Computed values

Formula; System; Method; Remark; Log10 of the equilibrium constant at 25 °C
the aqueous equilibrium [Hf(OH)6]²⁻ + C2H6O2 ⇌ [Hf(C2H5O2)(OH)5]²⁻ + H2O; ligand, in any protonation state: ethylene glycol; DLPNO-CCSD(T)/CBS//B3LYP-D4 plus ωB97M-V/SMD solvation with no outer waters; not checked against measurements, and ωB97M-V/SMD's mean absolute error on binding constants is 9.3 log units; 0.7